Formula; Space group; Functional; Worst-axis ρ_0λ [×10⁻¹⁶ Ω m²]; Spin polarization P of the electric current [%]
ScTi2In; Ama2; DFT-r2SCAN; 44.6; 5